- Hg4SnSe3Te2 in #160: TPSS (remark: doubtful: it includes the strain energy of another functional's geometry) energy of formation -0.1 eV per atom
- LaYSc2Au4Si4 in #12: vdW-DF2 energy of formation -0.6 eV per atom
- Ta2IrCo5 in #38: rev-vdW-DF2 energy of formation -0.3 eV per atom
- MgRhZn in Imma: r2SCAN energy of formation -0.4 eV per atom
- Tl4SbAsBi2 in I-4: r2SCAN energy of formation 0.1 eV per atom
- Ti4WCu3 in #123: TPSS (remark: doubtful: it includes the strain energy of another functional's geometry) energy of formation 0.0 eV per atom
- HfAgGe in #187: r2SCAN energy of formation -0.2 eV per atom
- Ni5Al3 in #65: PBEsol energy of formation -0.6 eV per atom
- BeHgGe2P4 in I-4: MS0 energy of formation -0.2 eV per atom
- AgBS2 in #122: PBEsol energy of formation -0.3 eV per atom
- Mg2Sc2Rh3 in #166: r2SCAN energy of formation -0.7 eV per atom
- TaNb3PN3 in #8: OFR2 (remark: doubtful: it includes the strain energy of another functional's geometry) energy of formation -1.1 eV per atom